RbGeBr3 (R3m), start: r²SCAN
functional: G0W0 from r2SCAN
G0W0-corrected r2SCAN minimum direct band gap: 1.86 eV
ΔE<sub>g</sub> (direct minus fundamental, G0W0 from r²SCAN): 0.00 eV

MgTiO<sub>5</sub>PF (#19), compare: mixture
functional: LDA against the same mixture
energy above the competing phase assemblage in the local-density approximation: 61 meV/atom

Sn<sub>2</sub>SCl<sub>2</sub> (#43)
functional: r²SCAN
net spin moment: 0.0 μB/atom

GaRhK<sub>2</sub>H<sub>6</sub> (#225)
functional: HSE
computed band-gap energy: 1.5 eV

AlNaS<sub>2</sub> (#140)
functional: HSE
computed minimum direct band gap: 4.53 eV

BaAu2GeSe4 (P-421c)
functional: r2SCAN+rVV10
ρ<sub>calc</sub>: 7.05 g/cm³
decomposition energy (negative if stable): 13 meV/atom
E<sub>coh</sub> per atom: 3.86 eV atom⁻¹

ZnHg<sub>3</sub>Te<sub>4</sub> (#121)
functional: r2SCAN+rVV10
ρ<sub>calc</sub>: 8.38 g/cm³
decomposition energy (negative if stable): 151 meV/atom
E<sub>coh</sub> per atom: 1.84 eV atom⁻¹
electronic DOS g(E<sub>F</sub>): 0.13 per eV per atom

BaTl<sub>2</sub>F<sub>4</sub> (#139)
functional: r²SCAN
remark: without LO-TO splitting
highest-frequency Γ mode without LO–TO splitting: 309 cm-1

Ta<sub>4</sub>HgMg<sub>7</sub>O<sub>18</sub> (#143)
functional: r²SCAN
V/N: 11 Å³/atom

Li3B2 (I41/amd)
functional: GGA-PBEsol
net spin moment: 0.0 μB/atom

Ba2HfS4 (I4/mmm)
functional: HSE
computed band-gap energy: 1.6 eV

cesium silver antimony iodide (Cs<sub>2</sub>AgSbI<sub>6</sub>) (#87)
functional: r2SCAN+rVV10
CBM effective mass: 0.27 m_e